Calculated properties

perovskite BaTiO3 with 1 In for Ti and 1 Ta for Ti in 8 formula units (lowest arrangement found, stress-free, space group Cm, pseudocubic axes a ≤ b ≤ c) was studied in GGA-PBEsol (remark: the same calculation in PBEsol on the r2SCAN+rVV10 structure missed its lab check), where its ε<sub>∞</sub> along a equals 5.61, its high-frequency dielectric constant along b equals 5.61 and its high-frequency dielectric constant along c equals 5.38.

perovskite CaTiO<sub>3</sub>:Cd (1 Cd_Ca per 8 f.u.) (stress-relaxed, space-group Pm, pseudocubic cell edges a ≤ b ≤ c) was studied in PBEsol on r²SCAN+rVV10 geometries (remark: this method missed its lab check), where its ε<sub>∞</sub> along a equals 6.35, its high-frequency dielectric constant along b equals 6.36 and its high-frequency dielectric constant along c equals 6.20.

TiO<sub>2</sub>:Bi,Ta (rutile, 1 Bi_Ti + 1 Ta_Ti in 16 f.u.) (most stable configuration found, cell and ions fully relaxed, C2 symmetry, ideal rutile axes (a ≤ b)) was studied in DFT-LDA (remark: the same calculation in PBEsol on the r2SCAN+rVV10 structure missed its lab check; the rutile cell can't hold a distortion that may lower it), where its ε<sub>∞</sub> along a equals 7.56, its high-frequency dielectric constant along b equals 7.56 and its high-frequency dielectric constant along c equals 8.78.

the Ruddlesden-Popper form of Ba<sub>4</sub>Hf<sub>3</sub>O<sub>10</sub> ((001)-oriented film under 0% biaxial strain, space group I4/mmm, axes of the ideal Ruddlesden-Popper cell with a ≤ b) was studied in DFT-LDA (remark: the same calculation in PBEsol on the r2SCAN+rVV10 structure missed its lab check; its symmetry isn't settled), where its ε<sub>∞</sub> along a equals 4.59, its high-frequency dielectric constant along b equals 4.59 and its high-frequency dielectric constant along c equals 4.64.